## V2NpCsO8 [No. 12]
r2SCAN+U results
mean Bader charge on cesium atoms: 0.92 e
mean Bader charge on neptunium atoms: 2.85 e
mean Bader charge on vanadium atoms: 2.28 e
mean Bader charge on oxygen atoms: -1.04 e

## Sn3Au5Ca4 [No. 8]
r2SCAN results
formation enthalpy: -0.78 eV atom⁻¹

## SnRhPd2 [No. 119]
r2SCAN results
Im ε_inter at ħω = 0.5 eV: 52
Im ε_inter at ħω = 0.75 eV: 39
Im ε_inter at ħω = 1 eV: 27
Im ε_inter at ħω = 1.25 eV: 27
Im ε_inter at ħω = 1.5 eV: 23
Im ε_inter at ħω = 2 eV: 20

## Sn4ZnRh2 [No. 166]
r2SCAN results
bulk modulus: 91 GPa

## CaAu10Zn2 [Fmmm]
r2SCAN results
Au–Zn nearest-neighbor distance: 2.66 Å
smallest gold–gold separation d_min: 2.74 Å
Ca–Au nearest-neighbor distance: 3.15 Å

## Ba2Zn4InSi3 [P-4m2]
r2SCAN results
CIELAB lightness L*: 76
a* value: 1
b* coordinate in CIELAB colour space: -5
C*: 5

## InCuCoZr [No. 216]
r2SCAN results
abs. cross section per particle volume (small sphere in water, 400–700 nm): 14 μm²/μm³
abs. cross section per particle volume (small sphere in water, 700–1350 nm): 5.8 μm²/μm³

## Ti4InC [Cmcm]
r2SCAN results
magnetization M: 0.00 Bohr magnetons per atom

## TcIBr3 [No. 9]
HSE06 results
computed minimum vertical gap between the valence and conduction bands: 1.84 eV

## Cr2W3 [No. 123]
r2SCAN results
electron occupation of the 5d subshell per tungsten atom: 4.9
EF-referenced center of mass of the occupied W 5d partial DOS: -3.11 eV
electron occupation of the 3d subshell per chromium atom: 5.2
EF-referenced center of mass of the occupied Cr 3d partial DOS: -2.30 eV

## Pt5RuSc6 [No. 65], Ru-99 Mossbauer data
r2SCAN results
Ru Mössbauer isomer shift with respect to ruthenium metal: -0.14 mm/s

## LuMn2O5 [Pbam]
r2SCAN+U results
effective mass of electrons: 4.00 m0